Relaxed structures from a DFT study of these cases:
- an N vacancy with added 2 H near the interface of Si2N2O on Si(001)
- an N vacancy near the interface of Si2N2O on Si(001)

They can include metastable forms and reference structures, such as a clean host or a free molecule. Learned potentials proposed many of the starting structures, and made any amorphous part.

A periodic cell (H10N49O25Si161, charge -1), relaxed in r2SCAN:
245
Lattice="11.5491 0 0 0 11.5491 0 -0.0578 0.2343 28.0609" pbc="T T T"
O 7.364 7.498 0.103
N 11.314 0.23 0.18
N 3.5 3.331 0.374
Si 9.49 3.913 0.733
Si 6.535 11.489 0.692
Si 1.37 0.334 0.901
Si 5.1 3.7 0.932
Si 5.899 7.632 0.871
Si 1.36 7.772 0.914
Si 9.69 0.095 0.993
Si 10.473 7.805 0.995
Si 2.073 4.02 1.157
Si 1.887 9.809 2.041
Si 5.812 1.81 2.117
Si 9.617 5.869 2.085
Si 5.955 9.642 2.103
Si 5.586 5.709 2.189
Si 9.514 2.059 2.257
Si 9.746 9.669 2.253
Si 1.662 2.082 2.42
Si 1.916 5.981 2.369
Si 3.885 9.75 3.373
Si 3.797 1.908 3.487
Si 7.638 5.806 3.451
Si 7.617 1.982 3.602
Si 11.467 5.769 3.599
Si 7.777 9.608 3.572
Si 0.082 9.743 3.615
Si 11.348 2.034 3.746
Si 3.82 5.923 3.688
Si 3.818 3.873 4.865
Si 7.659 3.93 4.903
Si 7.668 7.694 4.913
Si 11.522 7.759 4.911
Si 3.849 7.89 4.907
Si 3.811 11.581 4.88
Si 7.684 11.568 4.914
Si 11.494 0.065 5.013
Si 11.46 3.939 5.05
Si 5.723 3.923 6.247
Si 5.735 11.587 6.248
Si 1.909 0.056 6.293
Si 1.913 3.883 6.269
Si 9.527 3.924 6.341
Si 9.595 7.738 6.288
Si 1.909 7.774 6.265
Si 5.745 7.789 6.288
Si 9.562 11.579 6.337
Si 1.9 1.98 7.646
Si 5.732 1.985 7.594
Si 1.92 5.817 7.606
Si 5.706 5.833 7.623
Si 9.558 1.978 7.665
Si 9.573 5.835 7.681
Si 1.877 9.681 7.652
Si 5.734 9.7 7.656
Si 9.559 9.654 7.679
Si 3.824 1.997 8.987
Si 7.621 1.973 8.997
Si 11.508 1.979 8.992
Si -0.007 5.788 8.978
Si 3.799 5.802 9.01
Si 7.624 5.831 8.996
Si 3.804 9.69 9.019
Si 7.631 9.687 9.035
Si 11.51 9.668 9.019
Si -0.016 7.703 10.329
Si 3.797 7.732 10.338
Si 3.807 0.1 10.361
Si 3.789 3.882 10.402
Si 7.619 3.895 10.35
Si 11.522 3.882 10.386
Si 7.611 7.741 10.355
Si 7.624 11.622 10.384
Si 11.506 11.618 10.36
Si 9.582 7.7 11.63
Si 1.885 0.142 11.724
Si 5.72 3.879 11.748
Si 9.55 3.855 11.69
Si 1.894 7.73 11.711
Si 5.689 7.71 11.719
Si 9.57 11.613 11.696
Si 1.872 3.857 11.809
Si 5.703 11.644 11.756
Si 9.602 9.627 12.943
Si 9.507 5.792 13.001
Si 1.881 9.719 12.963
Si 5.643 9.659 13.009
Si 9.606 1.959 13.098
Si 1.895 5.825 13.118
Si 5.696 5.788 13.112
Si 5.713 2.007 13.179
Si 1.863 1.964 13.272
Si 7.638 9.532 14.202
Si 11.416 5.851 14.321
Si -0.021 9.78 14.293
Si 3.72 9.691 14.393
Si 7.707 1.927 14.478
Si 3.815 5.763 14.547
Si 7.633 5.752 14.45
Si 11.427 1.964 14.631
Si 3.823 1.966 14.654
Si 11.412 7.853 15.54
Si 7.665 11.371 15.578
Si 7.537 7.728 15.718
Si 11.497 4.055 15.814
Si 3.692 7.782 15.763
Si 7.782 3.865 15.883
Si 3.822 11.494 15.903
Si 11.438 11.477 15.926
Si 3.76 3.903 16.085
Si 1.856 0.738 16.944
Si 1.67 7.457 16.946
Si 9.509 8.179 16.873
Si 5.851 10.693 16.88
Si 5.597 8.178 17.067
Si 9.382 11.115 17.143
Si 5.862 3.65 17.218
Si 1.738 4.421 17.311
Si 9.706 4.393 17.297
H 1.343 8.524 17.9
O 9.302 0.982 18.022
N 1.606 6.045 18.006
N 9.097 9.574 18.012
N 6.073 2.19 18.276
H 10.021 3.328 18.272
H 2.454 9.873 18.435
Si 9.766 6.571 18.457
O 5.314 7.274 18.452
O 1.408 3.468 18.606
N 6.293 4.69 18.611
Si 6.157 0.491 18.718
N 1.877 0.725 18.707
N 8.276 7.159 19.125
Si 5.502 5.975 19.423
Si 8.86 1.465 19.493
Si 6.64 3.27 19.501
Si 8.318 8.866 19.459
Si 1.721 2.226 19.567
Si 1.131 6.524 19.641
N 11.043 7.046 19.616
N 4.853 11.215 19.594
Si 3.305 0.355 19.723
Si 1.811 9.519 19.702
N 7.499 0.49 19.882
O 0.193 9.637 19.878
N 8.24 3.025 19.971
N 4.109 5.143 20.012
H 7.936 6.691 19.959
O 6.836 9.399 19.95
N 3.386 2.056 20.06
N 2.171 7.908 20.301
O 10.134 1.211 20.47
Si 10.915 8.441 20.648
Si 4.133 3.432 20.706
Si 5.513 10.026 20.746
N 2.565 10.69 20.725
N 1.339 5.344 20.824
O 6.272 6.469 20.834
O 5.731 3.151 20.863
N 9.303 8.877 20.891
N 0.814 2.513 21.058
Si 3.004 5.501 21.252
N 4.747 8.606 21.45
Si 7.478 0.359 21.594
Si 10.828 2.107 21.638
Si 8.411 3.287 21.685
O 10.02 3.53 21.821
Si 1.352 3.947 21.842
Si 3.092 8.143 21.813
N 3.071 3.916 21.914
N 6.006 11.159 21.994
H 7.667 4.459 22.122
Si 5.929 7.462 22.1
O 0.002 8.244 22.148
N 8.7 11.005 22.343
Si 8.724 9.32 22.442
Si 2.436 10.803 22.377
N 8.022 1.793 22.501
N 3.067 6.602 22.534
N 7.221 8.468 22.712
O 1.063 11.434 22.901
O 3.606 11.709 22.943
N 2.591 9.252 23.011
Si 5.163 0.324 23.271
N 10.734 1.449 23.251
Si 9.121 0.738 23.419
N 5.178 2.041 23.406
H 6.044 2.561 23.408
N 0.823 4.308 23.482
N 5.392 6.406 23.474
H 6.885 8.762 23.632
Si 11.119 8.095 23.713
Si 0.8 1.115 23.919
O 7.949 6.072 23.868
N 10.539 6.52 23.929
N 9.758 9.154 23.89
N 2.189 2.155 23.979
Si 3.784 5.988 24.001
Si 3.872 2.61 24.311
N 3.515 4.327 24.471
Si 11.323 5.135 24.457
Si 6.531 5.976 24.619
Si 1.903 3.702 24.697
Si 2.201 9.358 24.664
Si 9.215 5.965 24.819
N 0.878 8.221 24.846
N 5.495 11.357 24.859
N 8.525 11.581 24.914
N 9.877 4.377 25.03
H 1.771 10.687 24.985
O 6.556 4.477 25.236
H 5.279 10.415 25.157
Si 9.218 10.048 25.264
N 3.206 6.796 25.422
O 0.571 0.747 25.485
O 6.442 7.119 25.786
O 3.471 9.309 25.752
N 0.649 5.566 25.919
Si 1.508 7.002 25.889
N 4.116 2.065 25.979
Si 5.421 0.981 26.098
O 8.09 9.197 26.09
N 6.859 1.967 26.169
O 8.925 6.7 26.241
N 9.783 1.754 26.341
O 10.419 10.501 26.277
Si 8.251 0.987 26.378
N 1.634 3.267 26.357
Si 9.757 3.451 26.456
Si 10.969 0.491 26.555
Si 6.873 3.635 26.611
Si 7.71 7.719 26.605
Si 3.555 7.954 26.661
Si 2.936 2.437 27.157
Si 0.79 4.437 27.283
N 8.365 3.904 27.376
N 1.991 7.696 27.4
O 5.427 11.673 27.492
O 5.771 4.241 27.585
H 10.018 8.187 27.643
N 10.783 3.984 27.713
O 4.721 8.019 27.741
O 2.391 1.019 27.796
N 8.133 0.283 28.01

A periodic cell (H10N49O25Si161, net moment 1 μB), relaxed in r2SCAN:
245
Lattice="11.5491 0 0 0 11.5491 0 -0.0578 0.2343 28.0609" pbc="T T T"
O 7.376 7.49 0.105
N 11.324 0.229 0.182
N 3.507 3.326 0.373
Si 9.498 3.914 0.727
Si 6.546 11.485 0.693
Si 1.379 0.33 0.904
Si 5.107 3.697 0.929
Si 5.912 7.627 0.872
Si 1.364 7.765 0.913
Si 9.699 0.095 0.994
Si 10.478 7.806 0.994
Si 2.081 4.019 1.151
Si 1.895 9.804 2.04
Si 5.82 1.81 2.116
Si 9.622 5.87 2.082
Si 5.965 9.639 2.103
Si 5.593 5.707 2.19
Si 9.523 2.062 2.253
Si 9.754 9.67 2.254
Si 1.669 2.083 2.419
Si 1.92 5.978 2.369
Si 3.893 9.752 3.371
Si 3.805 1.913 3.485
Si 7.645 5.809 3.45
Si 7.625 1.988 3.599
Si 11.47 5.772 3.599
Si 7.785 9.612 3.573
Si 0.089 9.744 3.615
Si 11.354 2.039 3.745
Si 3.826 5.927 3.687
Si 3.825 3.879 4.864
Si 7.665 3.935 4.901
Si 7.675 7.699 4.911
Si 11.526 7.763 4.912
Si 3.856 7.895 4.906
Si 3.817 11.586 4.876
Si 7.69 11.575 4.91
Si 11.5 0.07 5.01
Si 11.465 3.944 5.05
Si 5.731 3.933 6.245
Si 5.742 11.598 6.244
Si 1.915 0.064 6.288
Si 1.919 3.891 6.266
Si 9.531 3.932 6.34
Si 9.597 7.745 6.289
Si 1.914 7.781 6.263
Si 5.753 7.799 6.287
Si 9.567 11.588 6.333
Si 1.906 1.988 7.641
Si 5.738 1.996 7.59
Si 1.924 5.825 7.603
Si 5.714 5.843 7.623
Si 1.883 9.69 7.648
Si 9.561 1.987 7.662
Si 9.574 5.843 7.683
Si 5.742 9.714 7.652
Si 9.56 9.666 7.68
Si 3.83 2.01 8.98
Si 7.625 1.988 8.995
Si 11.513 1.99 8.986
Si -0.004 5.798 8.973
Si 3.805 5.815 9.004
Si 7.628 5.845 9.005
Si 3.811 9.704 9.012
Si 7.634 9.707 9.039
Si 11.513 9.68 9.013
Si -0.016 7.714 10.32
Si 3.803 7.747 10.33
Si 3.816 0.114 10.354
Si 7.629 0.096 10.39
Si 3.794 3.896 10.394
Si 7.619 3.904 10.355
Si 11.521 3.892 10.379
Si 7.614 7.762 10.36
Si 11.51 11.63 10.352
Si 9.588 7.721 11.63
Si 1.892 0.153 11.71
Si 9.554 3.873 11.691
Si 1.896 7.746 11.695
Si 5.689 7.724 11.718
Si 9.582 11.63 11.701
Si 5.703 0.111 11.763
Si 1.875 3.883 11.793
Si 5.715 3.894 11.755
Si 1.886 9.735 12.949
Si 9.501 5.814 12.998
Si 9.608 9.646 12.952
Si 5.653 9.672 13.01
Si 9.601 1.977 13.106
Si 1.893 5.848 13.103
Si 5.697 5.806 13.116
Si 1.867 1.985 13.242
Si 5.72 2.022 13.195
Si 7.643 9.536 14.206
Si 11.416 5.899 14.302
Si -0.004 9.802 14.289
Si 3.72 9.696 14.376
Si 7.71 1.939 14.497
Si 3.807 5.794 14.533
Si 7.634 5.764 14.455
Si 3.812 2.003 14.638
Si 11.441 2.02 14.606
Si 11.419 7.885 15.55
Si 7.652 11.374 15.58
Si 7.545 7.736 15.726
Si 11.49 4.117 15.797
Si 3.692 7.801 15.769
Si 7.791 3.879 15.89
Si 3.835 11.514 15.873
Si 11.405 11.531 15.902
Si 3.784 3.948 16.078
Si 9.515 8.188 16.882
Si 5.845 10.7 16.897
Si 1.672 7.472 16.96
Si 5.601 8.175 17.072
Si 1.84 11.543 17.101
Si 5.878 3.657 17.228
Si 9.363 11.124 17.155
Si 1.738 4.442 17.294
Si 9.71 4.407 17.304
H 1.337 8.508 17.942
O 9.292 0.996 18.016
N 1.614 6.044 18.004
N 9.103 9.583 18.018
N 6.083 2.192 18.274
H 10.045 3.334 18.262
H 2.446 9.838 18.445
O 1.397 3.399 18.509
Si 9.777 6.574 18.463
O 5.317 7.273 18.453
N 6.304 4.692 18.617
Si 6.162 0.496 18.732
N 1.915 0.681 18.683
N 8.284 7.162 19.121
Si 5.506 5.973 19.43
Si 8.862 1.465 19.496
Si 1.721 2.196 19.514
Si 6.651 3.269 19.506
Si 8.328 8.865 19.469
N 11.054 7.034 19.623
N 4.868 11.206 19.61
Si 1.139 6.506 19.65
Si 1.821 9.482 19.738
Si 3.328 0.343 19.752
N 7.504 0.488 19.884
O 6.845 9.393 19.95
O 0.204 9.62 19.883
N 3.384 2.052 20.018
N 8.251 3.026 19.971
N 4.116 5.134 20.01
H 7.937 6.69 19.951
N 2.184 7.88 20.32
O 10.141 1.191 20.457
Si 4.137 3.418 20.693
Si 10.922 8.427 20.66
N 2.574 10.671 20.731
N 1.352 5.308 20.807
O 6.283 6.462 20.834
Si 5.53 10.012 20.764
O 5.732 3.131 20.856
N 9.313 8.866 20.897
N 0.824 2.486 21.013
Si 3.011 5.479 21.258
N 4.759 8.59 21.456
Si 7.492 0.352 21.601
Si 10.844 2.084 21.624
Si 8.432 3.28 21.689
O 10.043 3.513 21.804
Si 1.363 3.91 21.828
Si 3.11 8.121 21.834
N 3.08 3.889 21.906
N 6.023 11.148 22.002
H 7.69 4.454 22.125
Si 5.943 7.448 22.11
O 0.017 8.237 22.153
N 8.716 10.997 22.341
Si 2.45 10.786 22.388
N 8.04 1.786 22.498
N 3.072 6.577 22.54
Si 8.736 9.312 22.451
N 7.231 8.461 22.715
O 1.075 11.416 22.903
O 3.622 11.707 22.92
N 2.612 9.237 23.023
N 10.752 1.435 23.239
Si 5.175 0.318 23.277
Si 9.138 0.729 23.42
N 5.188 2.034 23.408
H 6.055 2.551 23.433
N 0.826 4.278 23.462
N 5.403 6.395 23.476
H 6.897 8.751 23.637
Si 11.13 8.085 23.72
Si 0.813 1.101 23.92
O 7.959 6.065 23.868
N 10.55 6.509 23.92
N 9.769 9.145 23.895
N 2.199 2.142 23.975
Si 3.796 5.973 24.01
Si 3.879 2.599 24.315
Si 11.33 5.116 24.436
N 3.517 4.314 24.468
Si 6.543 5.966 24.623
Si 1.905 3.692 24.696
Si 2.212 9.348 24.677
Si 9.228 5.958 24.817
N 0.888 8.211 24.852
N 5.497 11.347 24.862
N 8.536 11.575 24.912
N 9.885 4.367 25.021
H 1.788 10.682 24.983
O 6.562 4.465 25.231
H 5.292 10.403 25.161
Si 9.228 10.041 25.27
N 3.221 6.788 25.423
O 0.578 0.733 25.483
O 6.454 7.109 25.788
O 3.475 9.301 25.768
N 0.676 5.539 25.89
Si 1.521 6.985 25.886
N 4.125 2.056 25.981
Si 5.429 0.972 26.102
O 8.096 9.191 26.089
N 6.867 1.959 26.168
O 8.941 6.697 26.238
N 9.793 1.748 26.338
O 10.426 10.495 26.283
Si 8.261 0.982 26.378
N 1.64 3.246 26.355
Si 9.765 3.445 26.451
Si 10.978 0.485 26.558
Si 6.881 3.627 26.61
Si 7.722 7.711 26.607
Si 3.563 7.941 26.669
Si 2.944 2.426 27.159
Si 0.801 4.424 27.274
N 8.374 3.9 27.37
N 1.996 7.673 27.402
O 5.436 11.665 27.495
O 5.78 4.238 27.583
H 10.022 8.19 27.642
N 10.791 3.988 27.705
O 4.73 8.009 27.746
O 2.404 1.008 27.801
N 8.143 0.281 28.011

A periodic cell (H10N49O25Si161, charge +1), relaxed in r2SCAN:
245
Lattice="11.5491 0 0 0 11.5491 0 -0.0578 0.2343 28.0609" pbc="T T T"
O 7.369 7.47 0.11
N 11.326 0.222 0.167
N 3.502 3.329 0.365
Si 9.486 3.9 0.719
Si 6.541 11.47 0.672
Si 1.378 0.326 0.901
Si 5.106 3.696 0.917
Si 5.903 7.629 0.871
Si 1.361 7.772 0.913
Si 9.701 0.094 0.987
Si 10.475 7.81 0.993
Si 2.077 4.02 1.149
Si 1.896 9.81 2.044
Si 5.815 1.807 2.098
Si 9.619 5.869 2.071
Si 5.965 9.643 2.103
Si 5.587 5.708 2.182
Si 9.522 2.06 2.252
Si 9.757 9.676 2.255
Si 1.667 2.086 2.416
Si 1.92 5.983 2.365
Si 7.644 5.822 3.441
Si 3.898 9.769 3.374
Si 3.807 1.926 3.481
Si 7.62 1.996 3.588
Si 11.468 5.784 3.593
Si 7.787 9.629 3.572
Si 0.091 9.759 3.617
Si 11.354 2.054 3.744
Si 3.827 5.938 3.684
Si 7.695 0.044 4.911
Si 3.827 0.058 4.882
Si 3.83 3.893 4.864
Si 7.667 3.948 4.891
Si 7.68 7.714 4.906
Si 11.53 7.778 4.908
Si 3.863 7.91 4.903
Si 11.507 0.089 5.012
Si 11.469 3.961 5.048
Si 5.74 3.958 6.245
Si 1.923 0.091 6.291
Si 5.754 0.081 6.255
Si 9.573 0.066 6.335
Si 1.924 3.915 6.265
Si 9.534 3.956 6.335
Si 1.921 7.805 6.259
Si 5.763 7.826 6.285
Si 9.602 7.771 6.285
Si 1.917 2.019 7.646
Si 5.758 2.033 7.606
Si 1.934 5.853 7.6
Si 5.727 5.873 7.621
Si 1.893 9.717 7.646
Si 9.573 2.018 7.665
Si 9.582 5.87 7.678
Si 5.756 9.742 7.655
Si 9.571 9.693 7.679
Si 7.651 2.036 9.017
Si 11.523 2.029 8.99
Si 3.842 2.052 8.986
Si 0.006 5.837 8.969
Si 3.817 5.854 8.999
Si 7.642 5.887 9.005
Si 3.823 9.739 9.01
Si 7.651 9.742 9.045
Si 11.525 9.714 9.012
Si -0.002 7.751 10.322
Si 3.818 7.785 10.327
Si 7.651 0.134 10.399
Si 11.524 0.118 10.351
Si 3.831 0.152 10.352
Si -0.013 3.94 10.38
Si 3.811 3.945 10.397
Si 7.652 3.966 10.378
Si 7.636 7.799 10.368
Si 9.611 7.771 11.645
Si 9.607 0.127 11.714
Si 1.907 0.201 11.705
Si 9.593 3.964 11.727
Si 1.913 7.796 11.693
Si 5.705 7.764 11.716
Si 5.717 0.148 11.763
Si 1.887 3.947 11.792
Si 5.734 3.942 11.758
Si 1.901 9.785 12.947
Si 5.673 9.708 13.008
Si 9.632 9.69 12.972
Si 9.607 2.044 13.098
Si 1.917 5.912 13.115
Si 5.735 5.854 13.121
Si 9.567 5.908 13.072
Si 1.88 2.047 13.223
Si 5.739 2.067 13.189
Si 7.658 9.568 14.211
Si 0.024 9.905 14.305
Si 11.502 6.047 14.408
Si 3.737 9.757 14.37
Si 7.722 1.971 14.497
Si 3.833 5.828 14.529
Si 7.662 5.802 14.476
Si 3.828 2.07 14.611
Si 11.449 2.139 14.569
Si 7.64 11.404 15.582
Si 7.583 7.773 15.739
Si 11.507 8.077 15.707
Si 11.512 4.201 15.819
Si 3.769 7.845 15.752
Si 3.842 11.595 15.841
Si 11.361 0.133 15.851
Si 7.793 3.9 15.893
Si 3.808 3.996 16.08
Si 9.536 8.242 16.923
Si 5.829 10.732 16.891
Si 1.818 7.541 17.056
Si 5.643 8.189 17.098
Si 1.803 11.552 17.053
Si 5.887 3.666 17.24
H 1.726 10.094 17.247
Si 9.344 11.165 17.155
Si 9.705 4.417 17.3
Si 1.77 4.484 17.31
O 9.268 1.038 18.005
N 9.094 9.623 18.041
N 1.655 6.112 18.052
H 1.962 8.747 18.24
N 6.079 2.195 18.279
H 10.059 3.362 18.271
Si 9.747 6.561 18.446
O 1.427 3.432 18.517
O 5.294 7.261 18.455
N 1.897 0.689 18.637
N 6.3 4.692 18.634
Si 6.148 0.497 18.741
N 8.253 7.171 19.074
Si 5.486 5.962 19.445
Si 8.845 1.464 19.499
Si 1.717 2.189 19.493
Si 6.648 3.266 19.518
Si 8.3 8.866 19.465
N 4.845 11.184 19.607
Si 3.301 0.315 19.689
Si 1.089 6.42 19.717
N 11.007 6.943 19.657
Si 1.685 9.283 19.767
N 7.496 0.474 19.881
H 7.88 6.692 19.89
O 6.813 9.376 19.926
O 0.1 9.513 19.855
N 3.376 2.018 19.999
N 8.247 3.02 19.984
N 4.101 5.111 20.033
O 10.128 1.158 20.442
N 2.125 7.776 20.405
N 2.511 10.54 20.553
Si 4.131 3.375 20.699
Si 10.835 8.329 20.692
N 1.334 5.23 20.845
O 6.285 6.447 20.837
Si 5.514 9.985 20.76
O 5.726 3.105 20.861
N 9.245 8.795 20.919
N 0.82 2.434 21.001
Si 2.998 5.426 21.292
N 4.74 8.548 21.446
Si 7.497 0.319 21.598
Si 10.837 2.037 21.615
Si 8.434 3.254 21.706
O 10.049 3.471 21.806
Si 1.361 3.83 21.858
N 3.078 3.832 21.919
Si 3.111 8.062 21.867
N 6.035 11.106 21.991
Si 5.932 7.415 22.125
H 7.697 4.425 22.156
O -0.018 8.207 22.158
Si 2.421 10.735 22.251
N 8.723 10.961 22.332
N 8.04 1.75 22.498
Si 8.704 9.279 22.477
N 3.053 6.527 22.574
O 3.617 11.71 22.613
N 7.192 8.451 22.739
O 1.081 11.395 22.81
N 2.605 9.234 22.985
Si 5.116 0.3 23.202
N 10.753 1.381 23.226
Si 9.134 0.69 23.422
N 5.162 2.009 23.379
H 6.051 2.487 23.443
N 0.812 4.213 23.48
N 5.393 6.359 23.483
H 6.831 8.768 23.641
Si 11.115 8.058 23.736
Si 0.819 1.042 23.89
O 7.958 6.051 23.87
N 10.552 6.478 23.923
N 9.75 9.109 23.908
N 2.209 2.081 23.971
Si 3.792 5.933 24.041
Si 3.882 2.576 24.32
Si 11.329 5.084 24.445
N 3.499 4.277 24.476
Si 6.543 5.934 24.625
Si 2.207 9.346 24.648
Si 1.894 3.629 24.705
Si 9.225 5.932 24.822
N 0.896 8.199 24.835
N 5.354 11.329 24.8
H 1.809 10.692 24.927
N 8.508 11.536 24.905
N 9.879 4.341 25.02
H 5.2 10.376 25.104
O 6.561 4.425 25.211
Si 9.207 10.01 25.282
N 3.221 6.76 25.441
O 0.568 0.672 25.45
O 3.467 9.278 25.731
O 6.445 7.064 25.799
N 0.67 5.527 25.895
Si 1.519 6.972 25.891
N 4.127 2.049 25.986
Si 5.407 0.935 26.072
N 6.853 1.92 26.137
O 8.072 9.161 26.091
O 8.938 6.673 26.242
N 9.79 1.717 26.307
O 10.409 10.469 26.285
Si 8.254 0.957 26.37
N 1.621 3.211 26.36
Si 9.758 3.413 26.446
Si 10.975 0.458 26.545
Si 6.87 3.589 26.595
Si 7.711 7.679 26.614
Si 3.558 7.937 26.667
Si 2.945 2.416 27.166
Si 0.79 4.405 27.275
N 8.362 3.856 27.361
N 1.99 7.683 27.397
O 5.455 11.609 27.451
O 5.774 4.219 27.563
H 10.018 8.196 27.642
N 10.78 3.963 27.699
O 4.729 8.032 27.736
O 2.416 0.995 27.805
N 8.143 0.274 28.006

A periodic cell (H10N49O25Si161, charge +1), relaxed in r2SCAN:
245
Lattice="11.5491 0 0 0 11.5491 0 -0.0578 0.2343 28.0609" pbc="T T T"
N 11.332 0.219 0.149
O 7.372 7.502 0.099
N 3.504 3.333 0.362
Si 9.483 3.889 0.715
Si 6.54 11.465 0.652
Si 1.381 0.327 0.893
Si 5.11 3.698 0.909
Si 5.901 7.652 0.855
Si 1.363 7.785 0.908
Si 9.706 0.089 0.973
Si 10.475 7.81 0.989
Si 2.078 4.02 1.151
Si 1.894 9.816 2.05
Si 5.811 1.803 2.088
Si 9.618 5.865 2.063
Si 5.964 9.652 2.103
Si 9.521 2.051 2.247
Si 5.585 5.719 2.161
Si 9.757 9.676 2.252
Si 1.665 2.083 2.413
Si 1.92 5.989 2.357
Si 7.64 5.823 3.432
Si 3.897 9.769 3.379
Si 3.806 1.921 3.478
Si 7.616 1.988 3.583
Si 11.467 5.783 3.588
Si 7.787 9.63 3.572
Si 0.087 9.76 3.622
Si 11.352 2.05 3.742
Si 3.829 5.937 3.675
Si 7.692 0.043 4.915
Si 3.825 0.057 4.887
Si 3.829 3.891 4.86
Si 7.661 3.945 4.884
Si 7.677 7.712 4.904
Si 11.525 7.774 4.91
Si 3.862 7.905 4.904
Si 11.502 0.088 5.018
Si 11.466 3.959 5.045
Si 5.737 3.953 6.245
Si 1.919 0.089 6.296
Si 5.751 0.077 6.261
Si 9.568 0.065 6.343
Si 1.921 3.911 6.264
Si 9.528 3.952 6.333
Si 1.918 7.799 6.261
Si 5.761 7.819 6.289
Si 9.596 7.765 6.29
Si 5.754 2.03 7.614
Si 1.929 5.846 7.604
Si 5.724 5.864 7.628
Si 1.888 9.711 7.649
Si 1.912 2.017 7.652
Si 9.566 2.017 7.674
Si 9.575 5.862 7.685
Si 5.752 9.736 7.66
Si 9.565 9.688 7.684
Si 3.837 2.048 8.995
Si 7.644 2.033 9.032
Si 11.518 2.026 9
Si 0 5.828 8.976
Si 3.811 5.845 9.006
Si 7.636 5.872 9.02
Si 3.817 9.731 9.014
Si 11.52 9.707 9.017
Si 7.645 9.735 9.053
Si -0.008 7.745 10.328
Si 3.811 7.777 10.335
Si 3.825 0.143 10.358
Si 7.644 0.125 10.411
Si 11.517 0.111 10.359
Si -0.019 3.934 10.395
Si 3.803 3.939 10.411
Si 7.644 3.955 10.408
Si 7.629 7.79 10.376
Si 9.601 0.115 11.726
Si 1.901 0.188 11.713
Si 1.906 7.786 11.703
Si 5.696 7.754 11.724
Si 9.605 7.759 11.652
Si 5.707 0.136 11.774
Si 1.882 3.945 11.812
Si 5.717 3.937 11.787
Si 9.593 3.954 11.754
Si 5.66 9.695 13.021
Si 9.624 9.675 12.982
Si 1.896 9.774 12.959
Si 9.609 2.024 13.122
Si 1.909 5.91 13.138
Si 5.711 5.856 13.148
Si 9.57 5.905 13.092
Si 1.875 2.033 13.232
Si 5.72 2.048 13.209
Si 7.647 9.555 14.219
Si 0.017 9.862 14.316
Si 11.497 6.054 14.436
Si 3.728 9.723 14.389
Si 7.71 1.962 14.504
Si 7.653 5.803 14.482
Si 3.804 2.044 14.642
Si 11.459 2.106 14.598
Si 3.814 5.857 14.569
Si 7.631 11.395 15.584
Si 11.511 4.186 15.819
Si 7.575 7.768 15.757
Si 3.705 7.857 15.831
Si 0.009 8.065 15.759
Si 7.782 3.896 15.892
Si 3.82 11.546 15.87
Si 11.361 11.621 15.874
Si 3.8 3.992 16.082
Si 9.547 8.25 16.908
Si 5.83 10.729 16.907
Si 5.627 8.195 17.106
Si 1.787 11.556 17.123
Si 5.878 3.675 17.242
Si 9.335 11.162 17.156
Si 9.698 4.405 17.289
Si 1.77 4.509 17.294
Si 1.807 7.74 17.301
H 1.769 10.155 17.745
O 9.266 1.043 17.998
N 1.655 6.107 18.049
N 9.095 9.623 18.041
N 6.079 2.212 18.289
H 10.05 3.369 18.28
Si 9.722 6.552 18.418
O 5.266 7.289 18.499
N 1.927 0.831 18.61
O 1.43 3.527 18.567
N 6.295 4.708 18.636
Si 6.158 0.515 18.741
N 8.245 7.169 19.075
Si 1.698 9.263 19.373
Si 8.854 1.48 19.492
Si 1.746 2.269 19.511
Si 6.654 3.284 19.521
Si 5.505 5.974 19.463
Si 8.313 8.866 19.457
N 4.855 11.214 19.61
Si 3.302 0.346 19.671
Si 1.027 6.303 19.656
N 10.98 6.88 19.659
H 3.101 7.538 19.672
O 0.144 9.419 19.812
N 7.506 0.49 19.881
H 7.901 6.697 19.907
O 6.831 9.388 19.93
N 3.395 2.051 20.035
N 8.252 3.035 19.985
N 4.104 5.153 20.067
N 2.297 7.751 20.279
O 10.144 1.181 20.428
N 2.475 10.502 20.392
Si 4.146 3.401 20.731
Si 10.857 8.297 20.663
Si 5.532 10.008 20.748
O 5.745 3.151 20.877
N 1.324 5.26 20.9
O 6.314 6.451 20.853
N 9.276 8.79 20.904
N 0.83 2.465 21.014
Si 2.993 5.449 21.323
N 4.769 8.557 21.449
Si 7.508 0.327 21.595
Si 10.844 2.055 21.609
Si 8.439 3.263 21.709
O 10.053 3.485 21.809
Si 1.366 3.84 21.893
N 3.082 3.86 21.942
Si 3.159 8.094 21.894
N 6.051 11.108 21.988
Si 5.965 7.42 22.137
O 0.04 8.139 22.111
Si 2.373 10.732 22.092
H 7.704 4.431 22.166
N 8.742 10.967 22.311
N 8.047 1.756 22.498
Si 8.733 9.286 22.455
O 3.605 11.682 22.467
N 3.053 6.563 22.596
N 7.221 8.458 22.74
O 1.08 11.422 22.73
N 2.56 9.271 22.917
Si 5.067 0.297 23.15
N 10.761 1.389 23.215
N 5.136 2.004 23.339
Si 9.147 0.693 23.41
H 6.043 2.452 23.397
N 0.82 4.215 23.507
N 5.399 6.365 23.487
H 6.862 8.796 23.636
Si 11.144 8.037 23.696
Si 0.832 1.033 23.858
O 7.963 6.05 23.871
N 10.558 6.473 23.922
N 9.799 9.114 23.866
N 2.224 2.074 23.96
Si 3.799 5.939 24.059
Si 3.893 2.581 24.316
N 3.505 4.279 24.481
Si 11.338 5.09 24.468
Si 6.549 5.926 24.628
Si 2.197 9.366 24.594
Si 1.905 3.615 24.711
Si 9.231 5.928 24.823
N 0.923 8.188 24.795
N 5.287 11.334 24.758
H 1.789 10.704 24.885
N 8.52 11.519 24.886
N 9.887 4.339 25.024
H 5.141 10.379 25.06
O 6.564 4.412 25.2
Si 9.238 9.998 25.251
O 0.575 0.671 25.422
N 3.233 6.751 25.464
O 3.47 9.277 25.659
O 6.452 7.05 25.807
N 0.663 5.548 25.92
Si 1.528 6.984 25.893
Si 5.402 0.923 26.046
N 4.135 2.056 25.981
O 8.099 9.141 26.046
N 6.855 1.9 26.109
O 8.944 6.659 26.247
N 9.795 1.706 26.287
O 10.432 10.459 26.262
Si 8.259 0.941 26.351
N 1.623 3.213 26.361
Si 9.762 3.4 26.443
Si 10.987 0.453 26.524
Si 6.871 3.568 26.582
Si 7.722 7.676 26.606
Si 3.56 7.969 26.648
Si 2.952 2.421 27.165
Si 0.789 4.407 27.281
N 8.362 3.834 27.354
N 1.991 7.733 27.383
O 5.466 11.586 27.419
O 5.776 4.197 27.55
H 10.017 8.205 27.638
N 10.78 3.947 27.699
O 4.735 8.087 27.713
O 2.423 0.996 27.798
N 8.147 0.265 27.989
